## K2FeGeTe4 [#121]
SevenNet-l3i5+D3(BJ) (machine-learned potential) results
wavenumber of the lowest-lying optical phonon at the Brillouin zone centre (negative if imaginary): 37.72 cm^-1

## cubic perovskite SrFeO3, under uniaxial strain of +4.5% in the [001] direction
r2SCAN meta-GGA results
remark: doubtful
wavenumber of the lowest-lying optical phonon at the Brillouin zone centre (negative if imaginary): 76.51 cm^-1

## In3Al3NP5 [#156], under uniaxial strain of +1% in the [1-100] direction
GGA-PBEsol results
wavenumber of the lowest-lying optical phonon at the Brillouin zone centre (negative if imaginary): 36.82 cm^-1

## CdMgZnSSe2 [#9], under uniaxial strain of +1.5% in the [010] direction
r2SCAN meta-GGA results
wavenumber of the lowest-lying optical phonon at the Brillouin zone centre (negative if imaginary): 48.25 cm^-1
relative permittivity εr (electronic contribution, averaged over directions): 5.306
mean long-wavelength refractive index: 2.303

## In3Al4As7 [#160]
PET-OMAD-S (machine-learned potential) results
wavenumber of the lowest-lying optical phonon at the Brillouin zone centre (negative if imaginary): 27.48 cm^-1
average κL at 300 K: 14.36 W/m-K
lattice thermal conductivity perpendicular to the c axis at 300 K: 16.84 W/m-K
κph ∥ c at 300 K: 9.388 W/m-K
isotropic average of the lattice thermal conductivity tensor at 300 K in the absence of isotopic disorder: 14.37 W/m-K

## BaCaZn [P4/mmm]
GGA-PBEsol results
wavenumber of the lowest-lying optical phonon at the Brillouin zone centre (negative if imaginary): 38.86 cm^-1
phonon-limited basal-plane resistivity at 300 K: 28.65 μΩ·cm
phonon contribution to the c-axis resistivity at 300 K: 48.46 μΩ·cm
λ: 0.392
electron MFP at 300 K: 5.633 nm

## LaTlSe2 [R-3m]
SevenNet-l3i5 (machine-learned potential) results
wavenumber of the lowest-lying optical phonon at the Brillouin zone centre (negative if imaginary): 38.01 cm^-1

## ordered In0.8Ga0.2As [#82]
r2SCAN meta-GGA results
wavenumber of the lowest-lying optical phonon at the Brillouin zone centre (negative if imaginary): 64.89 cm^-1